Calculated properties

When MOF-74(Zn) with 3 out of 6 Zn atoms replaced by Cd and H on the aromatic rings is calculated with PBE-D4, the PH3 binding energy is 78.3 kJ/mol, the volumetric mass density is 1.33 g/cm^3, the maximum diameter of a sphere that can be included is 11.9 Å and the D_f is 11 Å.

We ran PBE-D3 on Zn MOF-74 with Ni on 1 of six sites and H on its rings and found that its PH3 binding energy is 91.1 kJ/mol, its CO2 binding energy is 34.9 kJ/mol, its volumetric mass density is 1.23 g/cm^3 and its D_f is 11 Å.